Calculated properties

We ran r2SCAN+rVV10 on C19H18O [Cc] and found that its cell volume per atom is 9.1 Å³/atom.
We ran r2SCAN meta-GGA on Ni$_{4}$AlSi$_{2}$ [P2$_{1}$/m] and found that its free-carrier plasma frequency is 3.66 eV, its Fermi velocity v$_{F}$ (rms) is 3.81 ×10⁵ m/s, its bulk resistivity × electron mean free path is 15.2 ×10⁻¹⁶ Ω m², its ω$_{p}$,min is 2.96 eV, its largest principal plasma frequency is 4.56 eV and its product of bulk resistivity and mean free path (ρ$_{0λ}$) along the optimal axis is 10.5 ×10⁻¹⁶ Ω m².